Calculated properties

According to rev-vdW-DF2 on r²SCAN+rVV10 geometries, one He atom in Si32P4O74 model of phosphosilicate glass with one phosphorus atom per eight silicon atoms (deepest energy well in a single cell, centered 3.04 Å from the closest atom of the undisturbed matrix, with a closest contact of 3.05 Å between He and O) (remark: not checked against measurements; the glass is a bond-switching model) has an incorporation energy relative to the isolated gas species (negative if bound) of -0.06 eV.
At the optB86b-vdW on r²SCAN geometries level, Ru replacing O (RuO) in IrO2 (space group P42/mnm, tetragonal) (chemical potentials bounded by the elemental phases or spontaneous vacancy formation, competing compounds not considered) (remark: not checked against measurements) shows a solution energy of Ru under Ir-rich conditions, relative to bulk Ru of 5.22 eV and a solution energy of Ru under O-rich conditions, relative to bulk Ru of 6.64 eV.
At the RPBE on r²SCAN geometries level, Pt replacing Al (PtAl) in RuAl (space group Pm-3m, cubic) (chemical potentials bounded by the elemental phases or spontaneous vacancy formation, competing compounds not considered) (remark: not checked against measurements) shows a solution energy of Pt under Ru-rich conditions, relative to bulk Pt of 0.46 eV and a solution energy of Pt under Al-rich conditions, relative to bulk Pt of 1.73 eV.
According to DD-PBE0 on r²SCAN geometries, an Ru atom dissolved interstitially in amorphous HfAl2O5 (q = +3, midgap Fermi level, mean over the most stable site in each supercell) (remark: not checked against measurements; a learned potential made the glass; the glass settled further in some cells) has a solution energy referenced to the isolated Ru atom of -2.85 eV.
At the r2SCAN level, an extra Co atom in hydrogenated amorphous silicon carbonitride (SiCN:H) with 39% H (charge -1, Fermi level at mid-gap, mean over cells' lowest sites) (remark: not checked against measurements; the glass is a bond-switching model) shows a solution energy with bulk cobalt as the reference state of 2.34 eV and a solution energy referenced to the isolated Co atom of -2.28 eV.
According to r²SCAN+rVV10 on r²SCAN geometries, an Mn atom dissolved interstitially in amorphous SiO2 (q = +1, midgap Fermi level, mean over the most stable site in each supercell) (remark: not checked against measurements; a learned potential made the glass) has a solution energy with bulk manganese as the reference state of 1.83 eV and a solution energy referenced to the isolated Mn atom of -1.63 eV.
According to RPBE on r²SCAN geometries, Sn replacing N (SnN) in Ti2N (space group P42/mnm, tetragonal) (remark: not checked against measurements) has a dissolution energy of Sn with bulk Sn and N2 as reference states of 8.70 eV.
According to r2SCAN, an Rh atom dissolved interstitially in amorphous Ni50Zr50 (seeded in the largest open-volume sites and relaxed, site-averaged) (remark: not checked against measurements; a learned potential made the glass) has a solution energy with bulk rhodium as the reference state of -1.12 eV and an E_sol at the saddle point of the easiest hop, referenced to bulk Rh of -0.27 eV.